PBEsol gives Fe5PtPdNi3 [Amm2] a magnetic moment per atom of 1.6 μ_B/atom.

r2SCAN predicts that Nb3W6Mo2 [C2/m] (on the lattice of V3W6Mo2) has a N(E) within ~0.4 eV of E<sub>F</sub> of 0.407 states/eV per atom.